Calculated properties

When CaSb<sub>2</sub> (calcium diantimonide) [P2<sub>1</sub>/m, No. 11] (r2SCAN structure, axes b < a < c) is calculated with LAK + Boltzmann transport with a constant mean free path (remark: the same calculation in r2SCAN missed its lab check; without dispersion, so weakly bound layers or chains may lie too far apart; a component's sign depends on the scattering that is assumed; so anisotropic that a polycrystal's value can lie far from the mean), the 295 K ordinary Hall coeff. (low field, avg. over directions, − for electrons, + for holes) is 1.25 ×10⁻¹⁰ m³/C.